- TiPt2Se3Te3 (P3m1), neutral Pt vacancy (next to 3 Se and 3 Te), 36-atom cell: rVV10 spin polarisation near the Fermi level 16.82 %, net spin moment of the cell 1 μB
- orthorhombic Co2Te2ClBr (Pmm2), neutral Te_Co defect (next to 2 Br and 4 Te), supercell of 24 atoms: HSE spin polarisation near the Fermi level -19.13 %, largest spin moment on one atom 0.856 μB
- orthorhombic NbRuCoAg (Pmmm), Pt_Ru defect, 25% Pt-doped: vdW-DF-cx (remark: doubtful: the average over energy may be far from the value at the Fermi level itself, and can even change the other way) spin polarisation near the Fermi level -18.59 %
- tetragonal CuO (P4_2/mmc), Mn_Cu defect, substitution level 1/16: GGA-PBEsol spin polarisation near the Fermi level -1.09 %, net spin moment of the cell 3.123 μB, largest spin moment on one atom 3.005 μB